Within r²SCAN+U, β-chromium(III) arsenate (at 300 K) is found to have a lattice thermal conductivity along the a axis within a single 100 nm grain of 8.8 W/m·K, a grain-interior phonon thermal conductivity parallel to b at 100 nm grain size of 11 W/m·K and a lattice contribution to the thermal conductivity along c within one grain of size 100 nm of 9.2 W/m·K.

Within r²SCAN+rVV10, γ-diindium triselenide (at 600 K) is found to have a lattice thermal conductivity along the a axis within a single 100 nm grain of 0.53 W/m·K, a grain-interior phonon thermal conductivity parallel to b at 100 nm grain size of 0.53 W/m·K and a lattice contribution to the thermal conductivity along c within one grain of size 100 nm of 0.54 W/m·K.

Within r²SCAN+rVV10, Cu2CrSe4 (I-42m) (at 300 K) is found to have a lattice thermal conductivity along the a axis within a single 100 nm grain of 4.0 W/m·K, a grain-interior phonon thermal conductivity parallel to b at 100 nm grain size of 4.0 W/m·K and a lattice contribution to the thermal conductivity along c within one grain of size 100 nm of 0.74 W/m·K.

Mg2(BO3)F (Pnma) (at 300 K) was studied in r²SCAN, where its lattice thermal conductivity along the a axis within a single 100 nm grain equals 6.1 W/m·K, its grain-interior phonon thermal conductivity parallel to b at 100 nm grain size equals 10 W/m·K and its lattice contribution to the thermal conductivity along c within one grain of size 100 nm equals 5.4 W/m·K.

Within r²SCAN+rVV10, Ba2GeSe2Te2 (P21/m, #11) (at 300 K) is found to have a lattice thermal conductivity along the a axis within a single 100 nm grain of 0.62 W/m·K, a grain-interior phonon thermal conductivity parallel to b at 100 nm grain size of 0.82 W/m·K and a lattice contribution to the thermal conductivity along c within one grain of size 100 nm of 0.72 W/m·K.

Within r²SCAN+U, As2FeO8Sc (I-4m2, #119) (at 600 K) is found to have a lattice thermal conductivity along the a axis within a single 100 nm grain of 2.0 W/m·K, a grain-interior phonon thermal conductivity parallel to b at 100 nm grain size of 2.0 W/m·K and a lattice contribution to the thermal conductivity along c within one grain of size 100 nm of 2.2 W/m·K.

Within r²SCAN, ZnAuF5 (P-1) (at 300 K) is found to have a lattice thermal conductivity along the a axis within a single 100 nm grain of 2.5 W/m·K, a grain-interior phonon thermal conductivity parallel to b at 100 nm grain size of 2.3 W/m·K and a lattice contribution to the thermal conductivity along c within one grain of size 100 nm of 2.5 W/m·K.

Within r²SCAN, HfLa2O5 (Pnma, #62) (at 600 K) is found to have a lattice thermal conductivity along the a axis within a single 100 nm grain of 1.6 W/m·K, a grain-interior phonon thermal conductivity parallel to b at 100 nm grain size of 3.4 W/m·K and a lattice contribution to the thermal conductivity along c within one grain of size 100 nm of 1.5 W/m·K.